Computed values

PW6B95-D3(BJ)//ωB97X-D3(BJ) predicts that the gas-phase abstraction Al(CH3CH(CH3)O)(CH3)2 + Cl → Al(CH3CH(CH3)O)(CH2)(CH3) + HCl (remark: the same calculation in ωB97M-V missed its lab check on activation energies; the saddle lies below the separated products) has an activation enthalpy at 298 K (from separated reactants, doublet path) of -37.4 kJ/mol.

PW6B95-D3(BJ)//ωB97X-D3(BJ) gives the protolytic elimination of HF from GaH2F + H2 to form GaH3 in the gas phase (remark: the same calculation in ωB97M-V missed its lab check on activation energies) an activation enthalpy at 298 K (from separated reactants, singlet path) of 101.3 kJ/mol.

CCSD(T)//ωB97X-D3(BJ) gives the gas-phase protolysis Ta(CH3)2Cl3 + HCl → Ta(CH3)Cl4 + CH4 (remark: the same calculation in ωB97M-V missed its lab check on activation energies; its basis overbinds saddles with such heavy atoms, so the barrier is probably too low) an activation enthalpy at 298 K (from separated reactants, singlet path) of 28.9 kJ/mol.

r²SCAN-D4//ωB97X-D3(BJ) gives the oxo-transfer reaction CoCl2 + N2O → CoOCl2 + N2 in the gas phase (remark: the same calculation in ωB97M-V missed its lab check on activation energies; a far lower saddle may exist) an activation enthalpy at 298 K (from separated reactants, quartet path) of 82.6 kJ/mol.

PW6B95-D3(BJ)//ωB97X-D3(BJ) gives the oxidative addition reaction Pt(CH2CHCH2)2 + HBr → PtH(CH2CHCH2)2Br in the gas phase (remark: the same calculation in ωB97M-V missed its lab check on activation energies) an activation enthalpy at 298 K (from separated reactants, singlet path) of 55.0 kJ/mol.

PBE0-D3(BJ)//ωB97X-D3(BJ) predicts that the protolytic elimination of HBr from BBr3 + CH3SH to form BBr2SCH3 in the gas phase (remark: the same calculation in ωB97M-V missed its lab check on activation energies) has an activation enthalpy at 298 K (from separated reactants, singlet path) of 23.3 kJ/mol.

PW6B95-D3(BJ)//ωB97X-D3(BJ) (ωB97X-V for some structures) gives the gas-phase protolysis Ni(acac)2 + HCOOH → Ni(HCOO)(acac) + Hacac (Hacac: acetylacetone (enol), acac: acetylacetonate) (remark: the same calculation in ωB97M-V missed its lab check on activation energies; the saddle lies below the separated products; a ground state's spin is unsure) an activation enthalpy at 298 K (from separated reactants, triplet path) of 3.3 kJ/mol.

PBE0-D3(BJ)//ωB97X-D3(BJ) gives the gas-phase insertion SiF4 + GeH2 → GeH2FSiF3 (remark: the same calculation in ωB97M-V missed its lab check on activation energies) an activation enthalpy at 298 K (from separated reactants, singlet path) of 28.8 kJ/mol.

PW6B95-D3(BJ)//ωB97X-D3(BJ) gives the protolytic elimination of HCl from W(OH)3Cl2 + H2O to form W(OH)4Cl in the gas phase (remark: the same calculation in ωB97M-V missed its lab check on activation energies; the saddle lies below the separated products; a structure keeps a stray imaginary mode; strong spin-orbit coupling is left out) an activation enthalpy at 298 K (from separated reactants, doublet path) of 15.3 kJ/mol.

PW6B95-D3(BJ)//ωB97X-D3(BJ) predicts that the protolytic elimination of HCl from W(OH)2Cl4 + H2O to form W(OH)3Cl3 in the gas phase (remark: the same calculation in ωB97M-V missed its lab check on activation energies) has an activation enthalpy at 298 K (from separated reactants, singlet path) of 67.1 kJ/mol.

CCSD(T)//ωB97X-D3(BJ) gives the gas-phase oxygen transfer NiCl2 + N2O → NiOCl2 + N2 (remark: the same calculation in ωB97M-V missed its lab check on activation energies; a far lower saddle may exist; its basis overbinds saddles with such heavy atoms, so the barrier is probably too low) an activation enthalpy at 298 K (from separated reactants, quintet path) of 272.4 kJ/mol.

PBE0-D3(BJ)//ωB97X-D3(BJ) predicts that the gas-phase protolysis MoClF3 + HF → MoF4 + HCl (remark: the same calculation in ωB97M-V missed its lab check on activation energies) has an activation enthalpy at 298 K (from separated reactants, triplet path) of 33.9 kJ/mol.

PBE0-D3(BJ)//ωB97X-D3(BJ) predicts that the vapor-phase conversion of InCl3 to In(CH3C(O)O)Cl2 by protonolysis with CH3C(O)OH (byproduct HCl) (remark: the same calculation in ωB97M-V missed its lab check on activation energies; the saddle lies below the separated products) has an activation enthalpy at 298 K (from separated reactants, singlet path) of -8.3 kJ/mol.

ωB97M-V//ωB97X-D3(BJ) gives the protolytic elimination of HF from TiF4 + CH3CH2OH to form Ti(CH3CH2O)F3 in the gas phase (remark: this method missed its lab check on activation energies; the saddle lies below the separated products) an activation enthalpy at 298 K (from separated reactants, singlet path) of 14.8 kJ/mol.

PW6B95-D3(BJ)//ωB97X-D3(BJ) gives the protolytic elimination of HF from RhF5I + HI to form RhF4I2 in the gas phase (remark: the same calculation in ωB97M-V missed its lab check on activation energies; spin-contaminated; a ground state's spin is unsure; a far lower saddle may exist) an activation enthalpy at 298 K (from separated reactants, quartet path) of -96.4 kJ/mol.

ωB97M-V//ωB97X-D3(BJ) gives the protolytic elimination of HCl from GeCl(OH)3 + H2O to form Ge(OH)4 in the gas phase (remark: this method missed its lab check on activation energies) an activation enthalpy at 298 K (from separated reactants, singlet path) of 39.4 kJ/mol.

ωB97M-V//ωB97X-D3(BJ) predicts that the gas-phase protolysis Ta(N(CH3)2)5 + CH3CH(CH3)OH → Ta(CH3CH(CH3)O)(N(CH3)2)4 + HN(CH3)2 (remark: this method missed its lab check on activation energies) has an activation enthalpy at 298 K (from separated reactants, singlet path) of -31.5 kJ/mol.

PBE0-D3(BJ)//ωB97X-D3(BJ) predicts that the gas-phase oxidative addition Ru(acac)2(CO) + CH3CH2I → Ru(C2H5)(acac)2I(CO) (acac: acetylacetonate) (remark: the same calculation in ωB97M-V missed its lab check on activation energies; part of the path wasn't followed, so the barrier may be higher; backside and radical paths weren't searched) has an activation enthalpy at 298 K (from separated reactants, singlet path) of 88.5 kJ/mol.

r²SCAN-D4//ωB97X-D3(BJ) gives the protolytic elimination of CH4 from Ta(CH3)2(NH2)Cl2 + NH3 to form Ta(CH3)(NH2)2Cl2 in the gas phase (remark: the same calculation in ωB97M-V missed its lab check on activation energies) an activation enthalpy at 298 K (from separated reactants, singlet path) of 40.8 kJ/mol.

ωB97M-V//ωB97X-D3(BJ) predicts that the gas-phase oxidative addition Cu(hfac) + N2H4 → Cu(hfac)(NH2)2 (hfac: hexafluoroacetylacetonate) (remark: this method missed its lab check on activation energies; spin-contaminated) has an activation enthalpy at 298 K (from separated reactants, singlet path) of 33.9 kJ/mol.

PBE0-D3(BJ)//ωB97X-D3(BJ) gives the gas-phase silylation Ir(acac)3 + SiH4 → Ir(SiH3)(acac)2 + Hacac (Hacac: acetylacetone (enol), acac: acetylacetonate) (remark: not checked against measurements; part of the path wasn't followed, so the barrier may be higher) an activation enthalpy at 298 K (from separated reactants, singlet path) of 68.0 kJ/mol.

PW6B95-D3(BJ)//ωB97X-D3(BJ) gives the gas-phase reaction Ru(C2H5)Cp(CO)2 + Si(NH2)(OSiH3)3 → Ru(NH2)Cp(CO)2 + Si(OSiH3)3(CH2CH3) (second reactant: a molecular model of an amino group on oxide; surface modeled: silicon oxynitride) (remark: not checked against measurements; part of the path wasn't followed, so the barrier may be higher) an activation enthalpy at 298 K (from separated reactants, singlet path) of 225.1 kJ/mol.

ωB97M-V//ωB97X-D3(BJ) predicts that the gas-phase protolysis Sc(acac)3 + HCl → Sc(acac)2Cl + Hacac (Hacac: acetylacetone (enol), acac: acetylacetonate) (remark: this method missed its lab check on activation energies; the saddle lies below the separated products) has an activation enthalpy at 298 K (from separated reactants, singlet path) of 2.2 kJ/mol.

PW6B95-D3(BJ)//ωB97X-D3(BJ) gives the gas-phase abstraction Hf(N(CH3)2)3Cp + H → Hf(CH3NCH2)(N(CH3)2)2Cp + H2 (remark: the same calculation in ωB97M-V missed its lab check on activation energies) an activation enthalpy at 298 K (from separated reactants, doublet path) of -5.5 kJ/mol.

ωB97M-V//ωB97X-D3(BJ) predicts that the gas-phase insertion Si(CH3)3(N(CH3)2) + SiHCl → CH3N(CH3)Si(CH3)2SiHClCH3 (remark: this method missed its lab check on activation energies) has an activation enthalpy at 298 K (from separated reactants, singlet path) of 50.9 kJ/mol.

PW6B95-D3(BJ)//ωB97X-D3(BJ) predicts that the gas-phase ligand exchange Si(CH2CH3)3(CH3) + Zn(C2H5)2 → Si(CH2CH3)4 + Zn(C2H5)(CH3) (remark: not checked against measurements) has an activation enthalpy at 298 K (from separated reactants, singlet path) of 193.6 kJ/mol.

ωB97M-V//ωB97X-D3(BJ) gives the gas-phase protolysis Nb(NH2)Cl4 + NH3 → Nb(NH2)2Cl3 + HCl (remark: this method missed its lab check on activation energies; a lower saddle may exist) an activation enthalpy at 298 K (from separated reactants, singlet path) of 44.9 kJ/mol.

PW6B95-D3(BJ)//ωB97X-D3(BJ) predicts that the gas-phase ligand exchange RuOF4 + SiH2Cl2 → RuH(O)F3 + SiHCl2F (remark: not checked against measurements) has an activation enthalpy at 298 K (from separated reactants, singlet path) of 40.8 kJ/mol.

r²SCAN-D4//ωB97X-D3(BJ) gives the gas-phase ligand transfer Hf(N(CH3)2)4 + Si2H6 -> HfH(N(CH3)2)3 + CH3N(CH3)SiH2SiH3 (remark: not checked against measurements; the saddle lies below the separated products) an activation enthalpy at 298 K (from separated reactants, singlet path) of 15.5 kJ/mol.

ωB97M-V//ωB97X-D3(BJ) gives the vapor-phase protolysis MoO2I2 + (CH3)3CNH2 -> MoO2((CH3)3CNH)I + HI (remark: this method missed its lab check on activation energies) an activation enthalpy at 298 K (from separated reactants, singlet path) of 37.1 kJ/mol.

ωB97M-V//ωB97X-D3(BJ) gives the protolytic elimination of HCl from SnClI3 + HI to form SnI4 in the gas phase (remark: this method missed its lab check on activation energies) an activation enthalpy at 298 K (from separated reactants, singlet path) of 86.6 kJ/mol.

CCSD(T)//ωB97X-D3(BJ) predicts that the vapor-phase conversion of Ti(CH3)Cl3 to Ti(CH3N(CH3)NH)Cl3 by protonolysis with (CH3)2NNH2 (byproduct CH4) (remark: the same calculation in ωB97M-V missed its lab check on activation energies; its basis overbinds saddles with such heavy atoms, so the barrier is probably too low) has an activation enthalpy at 298 K (from separated reactants, singlet path) of 28.1 kJ/mol.